Simulation summary

Rh1 Ti2 (I4/mmm, no. 139) was studied in WC, where its electronic density of states near the Fermi level (within about 0.2 eV) equals 0.502 states/eV per atom and its Fermi-surface average of vF equals 3.907 10⁵ m/s.
The (110) surface of CaAuBi (F-43m) (9.7 Å film) was studied in DFT-PBEsol, where its electronic density of states near the Fermi level (within about 0.2 eV) equals 0.199 states/eV per atom.